formula; space group; system; theory; remark; result
Al3Pt2; No. 164; -; RPBE on rescaled r²SCAN geometries; not checked against measurements; bulk ballistic conductance per unit area along [1-100] at 300 K 0.476 ×10¹⁵ S/m²
Al3Hf; I4/mmm; D022 structure; RPBE on rescaled r²SCAN geometries; not checked against measurements; bulk ballistic conductance per unit area along [001] at 300 K 0.463 ×10¹⁵ S/m²